Computed values

* otherwise hydrogen-covered silicon (111) face, band of the Si-H stretch of SiH bonded to three Si (2 modes per cell) at the reacting site after the step B2H6(g) → BH3* + BH3(g) (at two neighbouring top atoms (bare Si and bare Si)), 1.2 nm² per periodic cell: rev-vdW-DF2 (remark: the product may have lower forms) mean internuclear distance r of the bonds taking part in the stretch 1.504 Å